First-principles data

the Σ9 (221)[1-10] symmetric tilt grain boundary in rock-salt TiN; DFT-r2SCAN; distance from the center of the largest interstitial hole to the nearest nucleus 1.98 Å
(302)/[010] symmetric tilt GB of rutile SnO2; DFT-r2SCAN (remark: a lower structure may exist); distance from the center of the largest interstitial hole to the nearest nucleus 2.22 Å
Σ13 (111) twist grain boundary in fcc Rh; DFT-r2SCAN; distance from the center of the largest interstitial hole to the nearest nucleus 1.96 Å
the (10-15)[1-210] symmetric tilt grain boundary in hcp Ru; DFT-r2SCAN; distance from the center of the largest interstitial hole to the nearest nucleus 2.11 Å
Σ81 (778)[1-10] symmetric tilt grain boundary in bcc W; DFT-r2SCAN; distance from the center of the largest interstitial hole to the nearest nucleus 2.19 Å
the Σ33 (714)[11-2] symmetric tilt grain boundary in bcc Nb; DFT-r2SCAN; distance from the center of the largest interstitial hole to the nearest nucleus 2.18 Å
Σ53 (720)[001] symmetric tilt grain boundary in diamond-cubic Si; DFT-r2SCAN; distance from the center of the largest interstitial hole to the nearest nucleus 2.57 Å
symmetric tilt grain boundary on the (104) plane about the [010] axis in MoSi2 (C11b structure); DFT-r2SCAN; distance from the center of the largest interstitial hole to the nearest nucleus 2.10 Å